{"compound": "Ba3O(TeO3)2", "space_group": "C2/c", "method": "r2SCAN", "K_0 [GPa]": 34}
{"compound": "monoclinic CuO", "space_group": "C2/c", "method": "r2SCAN+U+rVV10", "K_0 [GPa]": 118}
{"compound": "SbAs2I9", "space_group": "P3", "method": "r2SCAN+rVV10", "K_0 [GPa]": 8}
{"compound": "Ca2NiCu2", "space_group": "Cmcm", "method": "r2SCAN", "K_0 [GPa]": 53}